Computed values

Calculations on Ru2NbGe (#139) with r²SCAN yield an E_form of -0.33 eV/atom.

Calculations on AcIr3Ga2 (#191) with r²SCAN yield an E_form of -0.73 eV/atom.